Ti3Se2 (I4/mmm, #139), Te_{Se}, substitution level 1/10 / PET-OMat-S (machine-learned potential) (remark: doubtful: it includes the strain energy of another functional's geometry) / substitution energy E_sub 0.9 eV
ZrPd6Au2 (C2/m, #12), neutral V_{Zr}, 36-atom supercell, referenced to the pure elements / DFT (PBEsol) / formation enthalpy 4.6 eV
SrCaInN (110) (Cmcm, #63), 10.6 Å thin film / r2SCAN+SOC / calculated bandgap 0.0 eV
TaNb5As3P3 (Imm2, #44), neutral V_{Ta}, 48-atom supercell, referenced to the pure elements / r2SCAN+SOC (remark: doubtful: it includes the strain energy of another functional's geometry) / formation enthalpy 3.7 eV
TiVMo2O10 (P4, #75) / HSE06 hybrid DFT (remark: doubtful) / calculated widest DOS gap near the Fermi level EF 2.647 eV
tetragonal CsReO4 (001) (I41/amd, #141), 7.3 Å thin film / DFT (PBEsol) / VBM depth below vacuum 7.4 eV
Sr2PdIn2Sn4 (I4/mmm, #139) / r2SCAN meta-GGA / average DOS within approximately ±0.4 eV of the Fermi level 0.466 states/eV per atom
TaMo2C, (11-20) film, roughly 8 angstroms thick, using the ordered phase's crystallographic axes, outermost molybdenum atoms replaced by vanadium / r2SCAN meta-GGA / average DOS within approximately ±0.2 eV of the Fermi level 0.764 states/eV per atom / spin polarisation in the vicinity of the Fermi level 12.72 % / largest single-site spin moment (m_max) 1.110 μB
Zr3O (P6322, #182), Sc_{Zr}, substitution level 1/18 / HSE06 hybrid DFT / substitution energy E_sub -0.2 eV
Fe5Co6Al (001) (Immm, #71), 11.9 Å thin film / DFT (PBEsol) / mean distance to the closest neighbouring atom 2.391 Å / slab thickness between the outermost nuclei 10.00 Å / minimum nearest-neighbour distance 2.332 Å
BaSr2RhO5 (Immm), (100) surface, 7.6 Å film / r2SCAN meta-GGA / largest single-site spin moment (m_max) 0.651 μB
FeNi4 (R-3m), Au substituting for Ni (next to 3 Fe and 9 Ni), 1 in 28 / r2SCAN+rVV10 (remark: doubtful: it includes the strain energy of another functional's geometry) / substitution energy E_sub 0.7 eV
SrNi2Ge (R-3m, #166) / DFT (PBEsol) (remark: without LO-TO splitting) / highest-frequency Γ mode without LO–TO splitting 271 cm^-1
ZrV2Ga4 (I4/mmm, #139) / r2SCAN meta-GGA / bulk modulus B 145 GPa
FePt2 (10-10) (P-62m, #189), 12.7 Å thin film / r2SCAN meta-GGA / average DOS within approximately ±0.2 eV of the Fermi level 0.646 states/eV per atom / spin polarisation in the vicinity of the Fermi level -54.56 % / largest single-site spin moment (m_max) 3.470 μB
NbP2 (C2/m, #12) / DFT (PBEsol) / atomic volume 16 Å^3/atom
HfTaNb (100) (I4mm, #107), 8.4 Å thin film / HSE06 hybrid DFT / calculated bandgap 0.0 eV
Ta4RhCo (P4/mcc, #124) / r2SCAN meta-GGA / cell length a 6.181 Å / cell length c 5.068 Å
In2Ga2N3As (11-20) (R3m, #160), 3.5 Å thin film / r2SCAN meta-GGA / VBM depth below vacuum 5.6 eV
NbNi2 (100) (Cmcm, #63), 7.8 Å thin film / MACE-MPA-0 (machine-learned potential) / specific surface energy 2.3 J m-2
orthorhombic InVO4, Se_{V}, substitution level 1/6 / HSE06 hybrid DFT / cell length a 5.808 Å / b-axis lattice constant 8.445 Å / cell length c 6.690 Å / average bond length at the dopant site (4 nearest neighbors) 1.751 Å / lattice volume change on a per-atom basis 0.370 %
Ag2Se (Pnma), (001) surface, 13.8 Å film / HSE06 hybrid DFT / VBM depth below vacuum 5.6 eV
ScCu2Si (001) (Cmcm, #63), 9.5 Å thin film / WC / average DOS within approximately ±0.2 eV of the Fermi level 0.299 states/eV per atom
FeCoSi (Pnma) / r2SCAN meta-GGA (remark: doubtful: it includes the strain energy of another functional's geometry) / E_f -0.2 eV per atom